## atomic O on the Ru(10-10) surface, the most weakly bound atom of an adsorbed layer of 14.4 O atoms/nm² (10 per cell), with the others left on the surface, most stable site
rev-vdW-DF2 results
remark: metastable, as a structure with a displaced host atom lies lower
vibrational frequency of O in the fixed host (lowest of three modes): 440 cm⁻¹
vibrational frequency of O in the fixed host (middle of three modes): 568 cm⁻¹
vibrational frequency of O in the fixed host (highest of three modes): 761 cm⁻¹

## subsurface O interstitial at the Si-terminated NbSi$_{2}$(10$\bar{1}$2) surface, the most weakly bound atom of an adsorbed layer of 9.8 O atoms/nm² (10 per cell), with the others left on the surface, most stable site up to 2.15 Å deep
rev-vdW-DF2 results
remark: the layer reconstructs the surface, and other reconstructions may be lower; metastable, as a structure with another adatom moved lies lower
vibrational frequency of O in the fixed host (lowest of three modes): 283 cm⁻¹
vibrational frequency of O in the fixed host (middle of three modes): 380 cm⁻¹
vibrational frequency of O in the fixed host (highest of three modes): 775 cm⁻¹

## O at a subsurface interstitial site of Rh(111), the most weakly bound atom of an adsorbed layer of 14.2 O atoms/nm² (8 per cell), with the others left on the surface, most stable site up to 2.15 Å deep
rev-vdW-DF2 results
vibrational frequency of O in the fixed host (lowest of three modes): 605 cm⁻¹
vibrational frequency of O in the fixed host (middle of three modes): 622 cm⁻¹
vibrational frequency of O in the fixed host (highest of three modes): 753 cm⁻¹

## saddle point for O migration into the Co/Si-terminated (100) surface of CoSi, the most weakly bound atom of an adsorbed layer of 5.1 O atoms/nm² (4 per cell), with the others left on the surface, between its most stable site up to 2.15 Å deep and that 2.15 to 4.3 Å deep
rev-vdW-DF2 results
remark: magnetic, but relaxed without spin
vibrational frequency of O in the fixed host (lower of two modes across the path): 344 cm⁻¹
vibrational frequency of O in the fixed host (higher of two modes across the path): 740 cm⁻¹

## saddle-point configuration for an inward O hop at the Si-terminated Mo$_{3}$Si(110) surface, the most weakly bound atom of an adsorbed layer of 10.3 O atoms/nm² (7 per cell), with the others left on the surface, between its most stable site on the surface and that up to 2.15 Å deep
rev-vdW-DF2 results
vibrational frequency of O in the fixed host (lower of two modes across the path): 460 cm⁻¹
vibrational frequency of O in the fixed host (higher of two modes across the path): 680 cm⁻¹

## saddle-point configuration for an inward O hop at the Al-terminated NiAl(100) surface, the most weakly bound atom of an adsorbed layer of 10.6 O atoms/nm² (7 per cell), with the others left on the surface, between its most stable site on the surface and that up to 2.15 Å deep
rev-vdW-DF2 results
remark: the layer reconstructs the surface, and other reconstructions may be lower; a whole plane shifted sideways, so it may depend on the slab's size; rough, as the saddle is mainly a motion of other atoms; the saddle leads to a state with a displaced host atom
vibrational frequency of O in the fixed host (lower of two modes across the path): 361 cm⁻¹
vibrational frequency of O in the fixed host (higher of two modes across the path): 652 cm⁻¹

## O(ads) on the (Si,Ti)-terminated (210) face of TiSi, axes b < c < a, the most weakly bound atom of an adsorbed layer of 5.1 O atoms/nm² (5 per cell), with the others left on the surface, most stable site
rev-vdW-DF2 results
vibrational frequency of O in the fixed host (lowest of three modes): 367 cm⁻¹
vibrational frequency of O in the fixed host (middle of three modes): 444 cm⁻¹
vibrational frequency of O in the fixed host (highest of three modes): 581 cm⁻¹

## surface-bound atomic oxygen on palladium (111), the most weakly bound atom of an adsorbed layer of 10.1 O atoms/nm² (6 per cell), with the others left on the surface, most stable site
rev-vdW-DF2 results
vibrational frequency of O in the fixed host (lowest of three modes): 403 cm⁻¹
vibrational frequency of O in the fixed host (middle of three modes): 406 cm⁻¹
vibrational frequency of O in the fixed host (highest of three modes): 447 cm⁻¹